Computed values

ωB97X-D3(BJ) run on reactant complex of the gas-phase abstraction Ru(cymene)(tmm) + CH3 → Ru(cyclo[C(C(CH3)2)CHCHC(CH3)CHCH])(tmm) + CH4, doublet; cymene: p-cymene, tmm: trimethylenemethane finished: entropy with respect to the infinitely separated reactants (298 K, 1 bar) = -98.8 J/(mol K), sum of Hirshfeld atomic charges Σq over the fragment from reactant 1 = -0.02 e, net unpaired spin population on the atoms from the first reactant = 0.04
r2SCAN+rVV10//rev-vdW-DF2 run on reaction Ti(CH3CH(CH2)CH3)(N(CH3)2)2Cl* → Ti(N(CH3)2)2Cl* + CH3CH(CH2)CH3* on Al-terminated γ-TiAl(110) (remark: the same calculation in rev-vdW-DF2 missed its lab check; the energy of spin polarization is rev-vdW-DF2's; the program warned about an electronic state; the slab's lower magnetic state isn't used) finished: forward barrier Ea,fwd, referenced to the adsorbed reactant = 0.57 eV
PBE0-D3(BJ)//ωB97X-D3(BJ) run on gas-phase dissociative electron attachment e⁻ + CuMe2 → CuMe + CH3⁻ (remark: not checked against measurements; the double hybrid and the other functionals disagree) finished: 0 K thermochemical threshold energy = 1.34 eV
DFT (PBEsol) run on a single Ru adatom on two layers of pseudomorphic Cu on Ir(111) (remark: not checked against measurements; the adatom is metastable, as it's lower once it enters or rearranges the surface; it's partly embedded in the top layer; the added element's arrangement is assumed) finished: Ed (hopping, easiest direction) = 0.426 eV, energy barrier for the exchange mechanism with a surface atom = 0.102 eV
DFT (PBEsol) run on hydroxylated m-HfO₂(1̄11) with 2.3 terminal and 2.3 bridging OH groups per nm², band of the antisymmetric deformation of CH3 bonded to Si (4 modes per cell) at the reacting site after the step O-H* + SiMe2(NMe2)2 → O-SiMe2(NMe2)* + HNMe2, cell area 1.3 nm² (remark: such values missed their lab check in r2SCAN+rVV10; the product may have lower forms) finished: harmonic freq. (intensity-weighted avg.) = 1399 1/cm
r2SCAN + T-matrix and Boltzmann transport run on cubic gallium(III) arsenide, As-site Sn, defect charge -1, concentration 1e20 cm⁻³, carrier-phonon scattering not included (remark: this method missed its lab check on dopants that give free carriers; the defect's scattering is probably a little low) finished: lattice thermal conductivity κL at room temperature including only the force-constant perturbation of the defect = 35.3 W/m·K
rev-vdW-DF2//r2SCAN+rVV10 run on a-WO₃ surface (4.1 OH nm⁻²) representing the native oxide of tungsten, reaction O-H* + Ru(cymene)(chd) → O-Ru(chd)(cymene·H)* (Ru(cymene)(chd) = (1,3-cyclohexadiene)(p-cymene)ruthenium), 1.46 nm² supercell (remark: not checked against measurements; one patch of a glass that a learned potential made) finished: reaction energy to the adsorbed products, relative to the separated reactants = -1.11 eV
r2SCAN+rVV10 run on tetragonal (P42/nmc) Hf₀.₅Zr₀.₅O₂ co-doped with Y on 6.25% and Ga on 6.25% of the cation sites, with compensating vacancies on 3.12% of the O sites, relaxed lattice parameters and positions (zero stress), one Hf₁₄Zr₁₄Y₂Ga₂O₆₂ SQS, no configurational averaging (remark: not checked against measurements) finished: pseudocubic lattice parameter, shortest axis = 5.076 Å, median of the three pseudocubic lattice parameters = 5.086 Å, longest edge of the pseudocubic cell = 5.152 Å
HSE06 on r2SCAN geometries run on InN (space group P63mc), I2 stacking fault on (0001), under 3% tensile strain along the plane's normal, counting the work against that constant stress finished: potential energy offset for electrons across the fault, cation-face side minus anion-face side = -0.161 eV
PBE0-D3(BJ)/SMD//B3LYP-D4 with no outer waters and a literature proton hydration energy run on reaction [Ru(HO₂)₂(H₂O)₄]⁺(aq) ⇌ [Ru(HO₂)₂(OH)(H₂O)₃](aq) + H⁺(aq), ligand, in any protonation state: peroxide (remark: the same calculation in ωB97M-V/SMD missed its lab check; the method's mean absolute error on like measurements is 4.1 log units) finished: −log₁₀ Ka (T = 25 °C) = 9.4
rev-vdW-DF2 run on orthorhombic RhSi (rhodium monosilicide) (space group Pnma, no. 62), (201) face, outer planes as cut: Rh/Rh/Si/Si at depths of 0.0/0.2/0.3/1.2 Å, axes: 5.6 × 3.1 × 6.4 Å (remark: not checked against measurements) finished: workfunction = 4.64 eV
scalar-relativistic r2SCAN run on neutral Ga atom interacting with a neutral Sr atom in vacuum, for the lowest state found, signed by the polarity of the strontium end finished: permanent dipole moment (PDM) at R = 1.2 Å = 6.80 D, permanent dipole moment (PDM) at R = 1.3 Å = 7.00 D, permanent dipole moment (PDM) at R = 1.4 Å = 7.18 D, permanent dipole moment (PDM) at R = 1.5 Å = 7.34 D, permanent dipole moment (PDM) at R = 1.6 Å = 7.51 D, permanent dipole moment (PDM) at R = 1.8 Å = 1.36 D